DFT results

wurtzite GaN doped with 16.7% La on the cation sites, (0001) film at +3% biaxial strain, one quasi-random Ga40La8N48 cell, lowest unconstrained path found for polarization reversal in 48 formula units by r2SCAN (remark: not checked against measurements) => transition-state energy for polarization switching, relative to the initial polar state 54.6 meV per formula unit
amorphous Ga2O3, O atom (bonded to 2 Ga at 1.78 Å), defect-free, quenched sample 2 by r2SCAN (remark: such values missed their lab check; a learned potential made the glass) => ¹⁷O NMR quadrupolar coupling parameter C_Q 4.85 MHz, electric field gradient asymmetry parameter 0.78
AlCV2 (P63/mmc), V_Al–H complex by PBEsol on rescaled r2SCAN geometries (remark: not checked against measurements) => log₁₀ cv for 50% H trapping at 100 °C (cv in vacancies per host atom) -14.0, log₁₀ cv for 50% H trapping at 400 °C (cv in vacancies per host atom) -7.9, log₁₀ cv for 50% H trapping at 800 °C (cv in vacancies per host atom) -5.1
wurtzite Ga0.75Sc0.25N doped with 12.5% La on the cation sites, stress-free, one quasi-random Ga30Sc12La6N48 cell by PBEsol (remark: the same calculation in r2SCAN+rVV10 missed its lab check) => high-frequency dielectric constant perpendicular to the c axis 6.78, high-frequency dielectric constant parallel to the c axis 6.98